Simulation summary

We ran DFT-r2SCAN on a neutral vacancy on the Al sublattice (11-fold site) in HfCoAl5 [P4/mmm, tetragonal] (supercell size: 28 atoms) and found that its near-Fermi-level density of states (DOS, window half-width ≈ 0.4 eV) is 0.328 states/eV per atom.

We ran DFT-PBEsol on Zr6N5 [C2/m, monoclinic] and found that its mean atomic volume is 12.9 Å³/atom.

We ran DFT-HSE06 on LaAl2Si2 [Fmmm, orthorhombic] and found that its near-Fermi-level density of states (DOS, window half-width ≈ 0.4 eV) is 0.440 states/eV per atom.

We ran DFT-PBEsol on a neutral Co antisite on the In site in ScCoCuIn [F-43m, cubic] (supercell size: 32 atoms) and found that its near-Fermi-level density of states (DOS, window half-width ≈ 0.4 eV) is 0.786 states/eV per atom.

We ran optPBE-vdW on marcasite-type RuN2 and found that its enthalpy of formation is 0.24 eV/atom.

When a Sn dopant on an Al site (site 4 of 5) in In3Al5N8 [Cm, monoclinic] (substitution level 1/10) is calculated with DFT-r2SCAN, the cell length a is 12.13 Å, the unit-cell parameter b is 3.275 Å, the lattice parameter c is 11.48 Å, the mean distance between the dopant and its 4 nearest neighbours is 2.132 Å and the volume change per atom is 2.984 %.

We ran WC on a neutral vacancy on the O sublattice (next to 1 V) in Sr4MoVO8 [Cmmm, orthorhombic] (28-atom supercell, referenced to the pure elements) (remark: doubtful: it includes the strain energy of another functional's geometry) and found that its ΔE_f is 5.62 eV.

We ran DFT-r2SCAN on Cr8Ru [I4/mmm, tetragonal] and found that its elastic constant C33 is 522.9 GPa, its elastic constant C44 is 116.2 GPa, its ν (Hill average) is 0.295, its polycrystalline longitudinal sound velocity is 7.517 km s⁻¹, its S-wave velocity of the polycrystalline material is 4.056 km s⁻¹ and its Debye temperature Θ_D from the average sound velocity is 594.8 K.

We ran DFT-PBEsol on Ba2IrO4 [I4/mmm] and found that its enthalpy of formation is -2.00 eV/atom.

When an atomically thin sheet of MgTe [R-3m, rhombohedral] (2L) is calculated with DFT (LDA), the cleavage energy E_cl is 0.13 J/m².

We ran mBEEF on Ca3NiMnO6 [R-3c] (remark: not the ground state) and found that its magnetic moment is 0.45 Bohr magnetons per atom.

We ran DFT-r2SCAN on a Zr3O(11-20) slab [P6322, hexagonal] (11.2 Å thick film) and found that its γ_surf is 2.30 J/m².